Computed values

Hf₂AlN MAX phase was studied in r²SCAN+rVV10, where its bulk elastic modulus equals 169 GPa.